Computed values

We ran RPBE//rev-vdW-DF2 on the (CH<sub>3</sub>)<sub>3</sub>CNH + O → (CH<sub>3</sub>)<sub>3</sub>CN + OH reaction with all species adsorbed on Mo(110) and found that its activation barrier from the separately adsorbed reactants is 1.05 eV.